DFT results

## product complex of the gas-phase abstraction Ru(C2H5)Cp(CO)2 + F → Ru(CH3CH)Cp(CO)2 + HF, 2S+1 = 2
ωB97M-V//ωB97X-D3(BJ) results
remark: not checked against measurements
enthalpy at 298 K relative to the separated reactants: -195.2 kJ/mol

## product complex of the gas-phase ligand exchange Cu(iPr-amd) + SiH2Cl2 → CuH + SiHCl2N(C(CH3)(NCH(CH3)2))(CH(CH3)2), singlet; iPr-amd: N,N'-diisopropylacetamidinate
r2SCAN-D4//ωB97X-D3(BJ) results
remark: not checked against measurements
enthalpy at 298 K relative to the separated reactants: -148.7 kJ/mol

## intermediate of the gas-phase ligand exchange Pt(acac)2 + SiH(CH3)3 → PtH(acac) + Si(CH3)3(OC(CH3)(CHC(CH3)(O))), singlet, whose only reacting bonds are the old Pt-O and the new Pt-H; acac: acetylacetonate
r2SCAN-D4//ωB97X-D3(BJ) results
remark: not checked against measurements
enthalpy at 298 K relative to the separated reactants: -64.6 kJ/mol

## intermediate of the gas-phase ligand exchange Pt(CH3)3Cp + AlCl3 → Pt(CH3)3Cl + AlCpCl2, on the singlet surface, new bonds made with the old ones still present
ωB97M-V//ωB97X-D3(BJ) results
remark: not checked against measurements
enthalpy at 298 K relative to the separated reactants: -88.1 kJ/mol

## reactant complex of the gas-phase ligand exchange AlH(CH3CH(CH3)O)(CH3) + AlH3 → AlH2(CH3CH(CH3)O) + AlH2(CH3), singlet spin state
r2SCAN-D4//ωB97X-D3(BJ) results
remark: not checked against measurements
enthalpy at 298 K relative to the separated reactants: -198.3 kJ/mol

## reactant complex of the gas-phase ligand exchange NiCp(NO) + AlCl3 → NiCl(NO) + AlCpCl2, singlet spin state
PW6B95-D3(BJ)//ωB97X-D3(BJ) results
remark: not checked against measurements; spin-contaminated
enthalpy at 298 K relative to the separated reactants: -49.7 kJ/mol

## product complex of the gas-phase abstraction Co(tmeda)Cl2 + OH → Co(CH3N(CH3)CH2CHN(CH3)CH3)Cl2 + H2O, triplet; tmeda: tetramethylethylenediamine
PBE0-D3(BJ)//ωB97X-D3(BJ) results
remark: not checked against measurements; spin-contaminated
enthalpy at 298 K relative to the separated reactants: -155.9 kJ/mol

## initial complex formed between MoI₄ and SiH₂ in the gas phase en route to the insertion product Mo(SiH₂I)I₃, triplet spin state
r2SCAN-D4//ωB97X-D3(BJ) results
remark: not checked against measurements
enthalpy at 298 K relative to the separated reactants: -117.1 kJ/mol

## the reactant complex of the gas-phase reaction Ru(C2H5)Cp(CO)2 + Si(CH3)(OSiH3)3 → Ru(C2H5)(CH3)(CO)2 + Si(OSiH3)3(cyclo[CHCHCHCHCH]), singlet; second reactant: a molecular model of a methyl; surface modeled: a low-k organosilicate
PW6B95-D3(BJ)//ωB97X-D3(BJ) results
remark: not checked against measurements
enthalpy at 298 K relative to the separated reactants: -25.0 kJ/mol

## intermediate of the gas-phase reaction Al(CH3CH(CH3)O)(CH3)2 + Si(OH)3(Si(OH)3) → Al(CH3CH(CH3)O)(Si(OH)3)(CH3) + Si(OH)3(CH3), singlet, whose only reacting bonds are the old Si-Si and the new Si-C; second reactant: a molecular model of an oxygen vacancy, which is an Si-Si bond; surface modeled: silica
r2SCAN-D4//ωB97X-D3(BJ) results
remark: not checked against measurements
enthalpy at 298 K relative to the separated reactants: -124.9 kJ/mol

## post-reaction complex of the ligand exchange Zr(CH₃)₂F₂ + Al(CH₃)₃ → Zr(CH₃)₃F + Al(CH₃)₂F in the gas phase, singlet spin state
PW6B95-D3(BJ)//ωB97X-D3(BJ) results
remark: not checked against measurements
enthalpy at 298 K relative to the separated reactants: -106.1 kJ/mol

## post-reaction complex of the ligand exchange RuH₂Cl₂ + AlH₃ → RuH₃Cl + AlH₂Cl in the gas phase, triplet spin state
PW6B95-D3(BJ)//ωB97X-D3(BJ) results
remark: not checked against measurements
enthalpy at 298 K relative to the separated reactants: -179.9 kJ/mol

## reactant complex of the gas-phase abstraction Si(CH3)3(N(CH3)2) + Br → Si(CH3)3(N(CH2)(CH3)) + HBr, 2S+1 = 2
ωB97M-V//ωB97X-D3(BJ) results
remark: not checked against measurements
enthalpy at 298 K relative to the separated reactants: -61.8 kJ/mol

## the reactant complex of the gas-phase reaction Hf(MeCp)2(CH3)2 + SiF(OH)(OSiH3)2 → Hf(OSiF(OSiH3)2)(MeCp)2(CH3) + CH4, singlet; second reactant: a molecular model of a silanol beside a fluoride; surface modeled: silica
PW6B95-D3(BJ)//ωB97X-D3(BJ) results
remark: not checked against measurements
enthalpy at 298 K relative to the separated reactants: -34.7 kJ/mol

## reactant complex of the gas-phase protolysis ScCp2Cl + N2H4 → Sc(NH2NH)Cp2 + HCl, singlet spin state
PW6B95-D3(BJ)//ωB97X-D3(BJ) results
remark: not checked against measurements
enthalpy at 298 K relative to the separated reactants: -103.8 kJ/mol